[PET-OMat-S (machine-learned potential)] Fe5Mn6Ge (Immm): ΔHf = -0.02 eV per atom
[SevenNet-l3i5 (machine-learned potential)] MgAgZn₂Se₄ (Ama2): ΔHf = -0.60 eV per atom